Calculated properties

With HSE06, we obtain for a neutral interstitial oxygen atom in VNbTi (#129) (24-atom simulation cell, with respect to the elemental phases) (remark: doubtful: it includes the strain energy of another functional's geometry) an E_form of -3.32 eV. With PBEsol, we obtain for NbFeF₆ (#225) a DOS within ~0.4 eV of EF of 0.565 states/eV per atom, a spin polarisation near the Fermi level of -98.70 % and a largest on-site spin moment of 3.456 μB. Calculations on a (101̄0) slab of Al₃Ga₂IrSc₃ (ca. 12 Å thick, in the ordered crystal's own setting, outermost Ga sites occupied by Si) with r2SCAN yield a DOS within ~0.2 eV of EF of 0.447 states/eV per atom. With rVV10, we obtain for a neutral W-on-Mo antisite (site 1 of 2) in WMoS2Te2 (Pm) (24-atom cell, from the pure elements) an E_form of 0.45 eV. With PBEsol+DMFT, we obtain for the neutral nickel vacancy in Ni₄PdPt (#216) (supercell of 24 atoms) a largest lasting magnetic moment of any d shell in the paramagnetic regime of 0.615 μB and a max. d-shell μ_inst of 1.051 μB. Calculations on substitutional ruthenium on the rhodium site in InCuPdRh (#216) (1/8 substitution) with N12 yield a DOS within ~0.4 eV of EF of 0.458 states/eV per atom. With SOGGA, we obtain for the (001) surface of Ga₂Nb₃C (#213) (3.5 Å thick) (remark: doubtful: it includes the strain energy of another functional's geometry) a γ_surf of 2.83 J m⁻². With r2SCAN, we obtain for substitutional germanium on the silicon site in chalcopyrite MgSiAs₂ (#122) (1/16 substitution) an a-axis length of 5.919 Å, a c of 10.72 Å, a ⟨dNN⟩ (dopant site, 4-fold coordination) of 2.431 Å and a per-atom volume change ΔV/V0 of 0.333 %. Calculations on the (110) surface of Ti2RuAu (P4/mmm) (4.3 Å film) with r2SCAN+SOC yield a γ_surf of 1.78 J m⁻². With HSE06, we obtain for Mg substituting for Cd (site 3 of 4) in Cd4Hg3Te7 (R3m) (1 in 12) an a-axis length of 8.036 Å, a unit-cell parameter b of 4.639 Å, a c of 26.62 Å, a ⟨dNN⟩ (dopant site, 4-fold coordination) of 2.804 Å and a per-atom volume change ΔV/V0 of -0.218 %. Calculations on substitutional iron on the nickel site (site 2 of 3) in AlNi (#156) (with 16.7% iron) with WC yield a DOS within ~0.4 eV of EF of 0.651 states/eV per atom, a spin polarisation near the Fermi level of -15.11 %, a total spin moment ms of the cell of 2.667 μB and a largest on-site spin moment of 2.390 μB. With HSE06, we obtain for the (110) surface of Sn₃Ba₂O₈ (#12) (17.1 Å thick) a theoretical VBM–CBM gap of 3.60 eV.